* bare Ta(110), surface Ta atom (bonded to H and 10 Ta, and to C and Cl of the adsorbate; 0.1 Å above the adsorbate-free surface's top heavy atom) beside reacted AlMe2Cl (split into C2H5Al (on Ta), H (on Ta) and Cl (on Ta)), coverage 0.81 per nm²: RPBE ΔSCF on r2SCAN+rVV10 geometries (remark: its lab check passed, but had no case like this; other products may be lower) Ta 4f7/2 core-level binding energy (CLBE, Fermi-level reference, aligned to one measured peak) 22.38 eV, Ta 4f7/2 core-level shift with respect to the substrate line 0.82 eV
* clean Co(0001) surface, Ta atom (bonded to 5 Cl, and to 3 Co of the surface) of intact adsorbed TaCl5, adsorbed at an areal density of 1.19/nm²: PBEsol ΔSCF on r2SCAN+rVV10 geometries (remark: its lab check passed, but had no case like this; its calibration, in a metal, may not carry over; about the mean of a spin-split line; less sure for a transition metal in a compound) Ta 4f7/2 core-level binding energy (CLBE, Fermi-level reference, aligned to one measured peak) 23.91 eV
* hydroxyl-covered anatase TiO$_2$(001) with a terminal OH density of 4.7 × 10¹⁴ cm⁻², Ta atom (in C10H31N5Ta; bonded to 5 N, and to O of the surface) of reacted Ta(NMe2)5 (turned into C10H31N5Ta (with H from the slab, on O)), adsorbed at an areal density of 0.78/nm²: PBEsol ΔSCF on r2SCAN+rVV10 geometries (remark: its lab check passed, but had no case like this; the real surface's full reconstruction is left out; its calibration, in a metal, may not carry over; other products may be lower; less sure for a transition metal in a compound) E$_B$(Ta 4f7/2) (adsorbate-free surface E$_{vac}$ = 0, calibrated to one experimental line) 29.31 eV
* bare cubic TaN(100), distorted, surface Ta atom (bonded to 5 N, and to Cl of the adsorbate; 0.6 Å below the adsorbate-free surface's top heavy atom) beside intact adsorbed AlMe2Cl, coverage 0.65 per nm²: r2SCAN ΔSCF on r2SCAN+rVV10 geometries (remark: its lab check passed, but had no case like this; the thin slab distorts; the surface is metastable, as it has a lower form; the slab is probably too thin, so it may be 0.4 eV off; its calibration, in a metal, may not carry over) Ta 4f7/2 core-level binding energy (CLBE, Fermi-level reference, aligned to one measured peak) 23.91 eV
* amorphous Ta$_2$O$_5$ with 4.7 OH groups/nm², surface Ta atom (bonded to 5 O, and to O of the adsorbate; 3.7 Å below the adsorbate-free surface's top heavy atom) beside intact adsorbed acetic acid, adsorbed at an areal density of 0.79/nm²: HSE06 ΔSCF on r2SCAN+rVV10 geometries (remark: its lab check passed, but had no case like this; one small patch, and a learned potential made the glass; the surface is metastable, as it has a lower form; its calibration, in a metal, may not carry over; at best metastable, as a reacted form is lower; less sure for a transition metal in a compound) E$_B$(Ta 4f7/2) (adsorbate-free surface E$_{vac}$ = 0, calibrated to one experimental line) 31.02 eV
* unpassivated germanium (100) in the p(2×2) tilted-dimer structure, Ta atom (in C8H24N4Ta; bonded to 4 N, and to Ge of the surface) of reacted Ta(NMe2)5 (split into C8H24N4Ta (on Ge) and C2H6N (on Ge)), adsorbed at an areal density of 0.78/nm²: HSE06 ΔSCF on r2SCAN+rVV10 geometries (remark: its lab check passed, but had no case like this; its calibration, in a metal, may not carry over; other products may be lower; less sure, as electrons probably drifted into a level that the hole pulls down; less sure for a transition metal in a compound) E$_B$(Ta 4f7/2) (adsorbate-free surface E$_{vac}$ = 0, calibrated to one experimental line) 29.25 eV